pristine Si(001)(2×1), band of the antisymmetric deformation of SiH3 bonded to Sn (2 modes per cell) at the reacting site after the step SiH4(g) → SiH3* + H* (at the two atoms of one dimer (bare Si and bare Sn)), simulation cell of 2.4 nm² by r2SCAN+rVV10 (remark: not checked against measurements; this method's intensities are noisy on Si and Ge, and weak ones by twofold or more; the product may have lower forms) => surface-normal component of the infrared intensity per cell 5.5 km/mol
a-Al$_2$O$_3$ with an OH site density of 7.2 sites/nm², reaction [C4H9O3P]H* + Mo(NtBu)2(NMe2)2 → [C4H9O3P]Mo(NtBu)2(NMe2)* + HNMe2 (Mo(NtBu)2(NMe2)2 = bis(tert-butylimido)bis(dimethylamido)molybdenum) at a full inhibitor layer of butylphosphonic acid (bound by BuPO3H2 + OH* → PC4H10O3* + H2O; 5.4 per nm²), 10 Pa gas pressure, 1.11 nm² cell by transition-state theory on HSE06-D3(BJ)//r2SCAN+rVV10 (remark: not checked against measurements; a chelated product may be lower; one patch of a glass that a learned potential made; the reference layer relaxed to a lower form; the slab has a lower form; with estimated vibrations) => common logarithm of the rate coefficient for the reverse process (per second) at 250 °C 10.9
C substituting for B in free-standing single-layer h-BN by r2SCAN+rVV10 + spin-orbit coupling (remark: such values missed their lab check) => (+/0) CTL above the VBM 2.47 eV, defect level ε(+1/0) with respect to the vacuum level -3.57 eV
gaseous Al(GeH3)Cl2⁺, doublet, cation of: dichloro(germyl)aluminium by ωB97X-D3(BJ) => zero-point energy 0.701 eV, highest vibrational frequency in the harmonic approximation 2271 1/cm
AlMe2(OiPr) adsorbed on Ru(0001), with a quarter layer of O in hcp hollows (2×2), associative (non-dissociative) adsorption at 0.99 nm⁻² by r2SCAN+rVV10 => energy cost of deforming the surface to its adsorbed geometry 0.22 eV, energy cost of distorting the adsorbate from its free geometry to its adsorbed geometry 0.90 eV, interaction energy of the strained adsorbate and surface in the distortion/interaction analysis -3.64 eV, non-local dispersion part of the adsorption energy -0.73 eV
interstitial H in amorphous InGaZnO4 of low density (5.24 g/cm³), 168-atom sample no. 1 by HSE06 (relaxed in HSE06) (remark: a learned potential made the glass; not checked against measurements; the RPA puts such levels lower in energy) => charge transition level ε(+1/-1) below the CBM using the lowest-energy site of each charge state (-1 state restricted to the hydride) -0.34 eV, defect level +1/-1 below E$_C$ (positive = below the CBM), with each charge state at its minimum-energy site 0.12 eV
rock-salt AlN doped with 33.3 at.% Sc (cation basis), relaxed lattice parameters and positions (zero stress), one Al$_{32}$Sc$_{16}$N$_{48}$ SQS, no configurational averaging by GGA-PBEsol => a-axis lattice constant 4.211 angstrom
1T-Ta$_2$CS$_2$, at the r2SCAN equilibrium geometry by HSE (remark: without dispersion, so weakly bound layers or chains may lie too far apart) => mean Fermi velocity v$_F$ 7.64 ×10⁵ m/s
bilayer of MoSSe (Se-Mo-S from the bottom) on MoSe2 sliding from AbA BcB to AbA CaC stacking, stacking written from the bottom layer up, anion sites capitalized, lattice mismatch fully accommodated by strain by optB86b-vdW (remark: not checked against measurements) => unit cell length a 3.257 angstrom, change in the electrostatic potential step (top vacuum minus bottom vacuum) 90.2 mV, switchable out-of-plane polarization P_2D (half the absolute change in dipole per area) 0.399 pC/m
a-SiO$_2$ with an OH site density of 4.1 sites/nm², reaction [C4H10O3P]* + Ru(tmm)(CO)3 → [C4H10O3P]Ru(tmm)(CO)2* + CO (Ru(tmm)(CO)3 = tricarbonyl(trimethylenemethane)ruthenium) at a full inhibitor layer of butylphosphonic acid (bound by BuPO3H2 + OH* → PC4H10O3* + H2O; 3.4 per nm²), less one molecule per cell,, 10 Pa gas pressure, 1.45 nm² cell by transition-state theory on rev-vdW-DF2//r2SCAN+rVV10 (remark: not checked against measurements; an unconfirmed saddle; one patch of a glass that a learned potential made; the slab has a lower form; with estimated vibrations) => Arrhenius activation energy for reaction from the adsorbed state (250 °C) 1.63 eV, log10[k(250 °C)/s⁻¹] for the adsorbed precursor state reacting -3.8, common logarithm of the rate coefficient for the reverse process (per second) at 250 °C 8.8, log10 of the reaction probability at 250 °C -16.6
amorphous HfO2 with 6.7 OH per nm², after replacing 5.0 OH per nm² by F, reaction OH(surface) + 1/2 F2(g) → F(surface) + 1/2 O2(g) + 1/2 H2(g), 1.20 nm² cell by rev-vdW-DF2//r2SCAN+rVV10 (remark: not checked against measurements; a rebuilt layer, which a real surface needn't reach; one patch of a glass that a learned potential made) => coverage-averaged reaction energy, 0 → this coverage -0.71 eV
Sc3Cu4Si4 (space group Immm), r2SCAN structure, axes a < b < c by r2SCAN + Boltzmann transport with a constant mean free path (remark: this method missed its lab check; so anisotropic that a polycrystal's value can lie far from the mean) => n$_H$(295 K) from the magnitude of the mean Hall coefficient 0.874 ×10²² cm⁻³, ratio of Hall mobility to mean free path (in nm) at 295 K 2.52 cm²/Vs